{"compound": "amorphous InGaZnO4 of low density (5.53 g/cm³)", "system": "O atom (bonded to 1 In, 1 Ga and 1 Zn; 3.24 Å from the defect) at an O vacancy (charge +2; the missing O was bonded to 2 In and 1 Ga; nearest metals In at 2.4 Å, In at 2.5 Å, Ga at 2.9 Å, Ga at 3.0 Å and Zn at 3.1 Å)", "method": "r²SCAN", "remark": "not checked against measurements; a learned potential made the glass; without the cell's charged background, about 0.2 eV higher per unit of positive charge; with the core hole its sign may differ", "ΔEB(O 1s, initial state) with respect to the pristine-film O average [eV]": 0.23, "initial-state contribution to the O 1s binding energy shift, referenced to the same atom with no defect present [eV]": 0.16}